Compound; Symmetry; System; Functional; Remark; Result
Nb₃Te; Pm-3n; -; LDA; -; density of states within about 0.4 eV of the Fermi level 0.498 states/eV per atom
WAlO₄; Cmmm; Te dopant on a W site, on 1 of 4 sublattice sites; r²SCAN-L; -; density of states within about 0.4 eV of the Fermi level 0.202 states/eV per atom
FeCo₂PtN; P4/mmm; neutral H in an interstitial position, 30 atoms/cell; PBEsol; -; "density of states within about 0.4 eV of the Fermi level 0.913 states/eV per atom; spin polarisation near the Fermi level -54.57 %; net spin moment of the cell 35.04 μB; largest spin moment on one atom 2.467 μB"
TbNiBC; P4/nmm; Ag substituting for Ni, 1 in 8; PBEsol; -; "density of states within about 0.4 eV of the Fermi level 1.673 states/eV per atom; spin polarisation near the Fermi level -83.62 %; net spin moment of the cell 48.81 μB; largest spin moment on one atom 5.979 μB"
MgAu₆Zn₅; C2/m; neutral Zn vacancy defect (site 1 of 3), 24 atoms/cell; HSE06; doubtful; density of states within about 0.4 eV of the Fermi level 0.207 states/eV per atom
Mo₃VS₆Se₂; Cm; neutral native vanadium interstitial, 24 atoms/cell; rVV10; doubtful: the cells may differ in a second way, such as a distortion that only some of them made, so their differences needn't come from the stated change; density of states within about 0.4 eV of the Fermi level 0.297 states/eV per atom
YZr3Al8; R3m; neutral B interstitial, 36-atom cell; PBEsol; -; density of states within about 0.4 eV of the Fermi level 0.437 states/eV per atom
hexagonal Nb₅Ge₃; -; neutral O in an interstitial position, 32 atoms/cell; LDA; -; density of states within about 0.4 eV of the Fermi level 0.627 states/eV per atom
YFeB; P4/nmm; -; PBEsol; -; "density of states within about 0.4 eV of the Fermi level 0.977 states/eV per atom; spin polarisation near the Fermi level -20.93 %; largest spin moment on one atom 0.783 μB"
Cr3WMo2C6; P3m1; neutral Mo vacancy (site 1 of 2), 48-atom cell; optB86b-vdW; -; density of states within about 0.4 eV of the Fermi level 0.346 states/eV per atom
FeIr₇; I4/mmm; -; rMS-RPBEl; -; "density of states within about 0.4 eV of the Fermi level 0.885 states/eV per atom; largest spin moment on one atom 3.128 μB"
TaCo₂P₂; P-3m1; -; optB88-vdW; -; density of states within about 0.4 eV of the Fermi level 0.579 states/eV per atom
YFeCo₃B; P6/mmm; Al dopant on a B site, on 1 of 6 sublattice sites; HSEsol; -; "density of states within about 0.4 eV of the Fermi level 0.309 states/eV per atom; spin polarisation near the Fermi level -21.95 %; net spin moment of the cell 38.32 μB; largest spin moment on one atom 3.079 μB"
Ti₅NbCN₅; P3m1; neutral C-on-N antisite (site 5 of 5), 48 atoms/cell; r²SCAN+D3(BJ); -; density of states within about 0.4 eV of the Fermi level 0.346 states/eV per atom
A15 Nb3Pt; Pm-3n; -; mBEEF; -; density of states within about 0.4 eV of the Fermi level 1.077 states/eV per atom
cubic Laves phase TaCo₂; -; Cr dopant on a Ta site, on 1 of 8 sublattice sites; HSE06; -; "density of states within about 0.4 eV of the Fermi level 0.485 states/eV per atom; spin polarisation near the Fermi level 5.20 %; net spin moment of the cell 38.77 μB; largest spin moment on one atom 3.636 μB"